| Formula | System | Theory | Remark | Result |
|---|---|---|---|---|
| ruthenium segregated at the Mo(110)∥Ti(0001) coincidence interface | one solute atom per 1.05 nm², matched at 15:14 surface cells, rotated by 0.4°, Ti strained by 1.4% and -0.6% | DFT-r2SCAN | not checked against measurements; an idealized interface, with no sites tried inside the Ti; the partner has distorted; may depend strongly on the coverage; a lower, rearranged form isn't counted; the host has moments that may be an artifact | free-surface segregation energy E_seg (substitutional site in bulk Mo → Ti fracture surface, negative if bound) -0.75 eV |
| V at the Mo(110)/bcc Ta(110) coincidence interface | one solute atom per 0.63 nm², matched at 9:8 surface cells, rotated by 19.5°, Ta strained by 1.1% and 1.1% | DFT-r2SCAN | not checked against measurements; an idealized interface, with no sites tried inside the Ta; an atom of the conductor has entered the other material | free-surface segregation energy E_seg (substitutional site in bulk Mo → Ta fracture surface, negative if bound) 1.04 eV |